DFT results

Crystal; Case; Theory; Remark; Result
Cl-covered Si(110); "reaction AsH3(g) + Cl* → AsH2* + HCl(g) (exchange with a surface group; the two bonds swap partners) at a surface Si atom, 1.25 nm² cell"; r2SCAN+rVV10; includes the strain of a crowded layer; "change in the cell's outward dipole (at the transition state, from the surface before the step) 0.24 e Å; Hirshfeld charge of the reacting Si atom (at the transition state) 0.02 e; Hirshfeld charge of the reacting Cl atom (at the transition state) 0.02 e; Hirshfeld charge of the reacting As atom (at the transition state) 0.06 e; Hirshfeld charge of the reacting H atom (at the transition state) 0.06 e"
(100) surface of Si0.5Ge0.5 in the 2×1 reconstruction with one Cl at each end of every dimer; "etch step (*Ge)2SiCl2 + HCl(g) → (*Ge)SiCl3 + *GeH (HCl breaking the Si-Ge back bond; once the site has reacted with 1 HCl), attack on the 2.41 Å bond of the Si with pre-reaction bonds to Cl (2.05, 2.07 Å) and Ge (2.40, 2.41 Å), in a cell of 1.22 nm²"; r2SCAN+rVV10; "includes the strain of a crowded layer; one random arrangement of the alloy"; "change in the cell's outward dipole (at the transition state, from the surface before the step) -0.01 e Å; Hirshfeld charge of the reacting Ge atom (at the transition state) 0.04 e; Hirshfeld charge of the reacting Si atom (at the transition state) 0.21 e; Hirshfeld charge of the reacting Cl atom (at the transition state) -0.04 e; Hirshfeld charge of the reacting H atom (at the transition state) -0.01 e"
β-Si3N4(0001) with 6.0 OH and 6.0 NH per nm²; "etch step (*N)SiF3 + H2O(g) → *NH + SiF3(OH)(g) (H2O breaking the last Si-N back bond; once the site has reacted with 2 HF), 1.50 nm² cell"; r2SCAN+rVV10; the surface is metastable, as it has a lower form; change in the cell's outward dipole (after the step, with any gaseous product gone, from the surface before the step) 0.24 e Å
low-quartz SiO2 (0001) surface covered with geminal silanols at 9.7 OH groups per nm²; etch step (*O)2SiF(OH) + HF(g) + NH3(g) → (*O)2SiF2 + H2O(g) + NH3(g) (HF replacing OH, with NH3 as the proton's relay), simulation box with 1.44 nm² in-plane area; r2SCAN+rVV10; -; change in the cell's outward dipole (after the step, with any gaseous product gone, from the surface before the step) -0.01 e Å
clean GaP(001)-2×4 with mixed dimers; reaction GaCl(g) → GaCl* (adsorption of a growth species), simulation box cross-sectional area: 2.36 nm2; r2SCAN+rVV10; a bond of the slab itself opens; change in the cell's outward dipole (with the molecule adsorbed, from the slab before adsorption) -0.52 e Å
hydrogen-terminated germanium (111) with one Ge-H bond per top-layer atom; etch step (*Ge)3GeH + CF2(g) → (*Ge)2GeH-CF2-*Ge (CF2 inserting into the Ge-Ge back bond), simulation box with 1.25 nm² in-plane area; r2SCAN+rVV10; -; "change in the cell's outward dipole (at the transition state, from the surface before the step) -0.02 e Å; Hirshfeld charge of the reacting C atom (at the transition state) 0.08 e; change in the cell's outward dipole (with the products adsorbed, from the surface before the step) -0.19 e Å"
bare (-111) surface of monoclinic ZrO2; etch step CF3I(g) → CF3 (on 1 O and 1 Zr) + I (on 2 Zr) (CF3I breaking its C-I bond), simulation box with 1.33 nm² in-plane area; r2SCAN+rVV10; -; change in the cell's outward dipole (with the products adsorbed, from the surface before the step) -0.38 e Å
bare InP (110) surface; reaction Al (adatom) + In (top layer) → Al (top layer) + In (adatom) (incorporation of an adatom), simulation box cross-sectional area: 1.47 nm2; r2SCAN+rVV10; -; change in the cell's outward dipole (with Al in the top layer, and the In atom that it displaced as an adatom nearby, from the slab with Al as an adatom) 0.04 e Å
a-Si2N2O with coverages of 1.7 nm⁻² for NH2, 3.4 nm⁻² for OH and 3.4 nm⁻² for NH; etch step (*NH)2(*O)Si(OH) + HF(g) → (*NH)2SiF(OH) + *OH (HF breaking the Si-O back bond, with a neighbouring group of the surface as the proton's relay), attack on the 1.66 Å bond of the Si with pre-reaction bonds to O (1.62, 1.66 Å) and N (1.70, 1.73 Å), in a cell of 1.18 nm²; r2SCAN+rVV10; "its edge-sharing tetrahedra may be unusually reactive; one patch of a glass that a learned potential made; one site of one small amorphous model; the surface is metastable, as it has a lower form"; change in the cell's outward dipole (with the products adsorbed, from the surface before the step) 0.03 e Å
fluorinated rutile GeO2(110), with 5.6 terminal F and 5.6 bridging F per nm²; etch step *GeF2 + HF(g) → *GeF2-F + H (on 1 O) (HF splitting its H-F bond), at a site with one Ge that starts bonded to O at 1.84, O at 1.84, O at 1.86, O at 1.86, F at 1.92 and F at 1.92 Å, 1.07 nm² cell; r2SCAN+rVV10; "other bonds change too; sensitive to the slab's thickness"; change in the cell's outward dipole (at the transition state, from the surface before the step) -0.13 e Å
4H-SiC(0001), with one H on each top Si atom; etch step (*C)3SiF + HF(g) + H2O(g) → (*C)2SiF2 + *CH + H2O(g) (HF breaking the Si-C back bond, with H2O as the proton's relay), 0.98 nm² cell; r2SCAN+rVV10; on the hexagonally stacked one of this polytype's two terraces; change in the cell's outward dipole (after the step, with any gaseous product gone, from the surface before the step) -0.03 e Å
fluorinated β-Ga2O3(010), with 2.9 terminal F and 8.7 bridging F per nm²; etch step *GaF2 + HCl(g) → *GaF2-Cl + H (on 1 F) (HCl splitting its H-Cl bond), at a site with one Ga that starts bonded to F at 1.75, F at 1.99, O at 1.87, O at 1.87 and O at 2.05 Å, 1.37 nm² cell; r2SCAN+rVV10; "the path only exchanges a proton, and ends with the molecule whole; the surface is metastable, as it has a lower form"; "change in the cell's outward dipole (at the transition state, from the surface before the step) 0.19 e Å; change in the cell's outward dipole (with the products adsorbed, from the surface before the step) 0.23 e Å"
α-Al2O3 (0001) surface without adsorbates; etch step PF3(g) → F (on 1 Al) + PF2 (on 1 Al and 1 O) (PF3 breaking its P-F bond), simulation box with 1.37 nm² in-plane area; r2SCAN+rVV10; -; change in the cell's outward dipole (with the products adsorbed, from the surface before the step) -0.27 e Å
monolayer MoS2, with one top S in 16 missing; etch step SOCl2(g) → Cl (on 3 Mo) + SOCl (near the surface, with no covalent bond to it) (SOCl2 breaking its S-Cl bond), simulation box with 1.40 nm² in-plane area; r2SCAN+rVV10; -; change in the cell's outward dipole (at the transition state, from the surface before the step) 0.02 e Å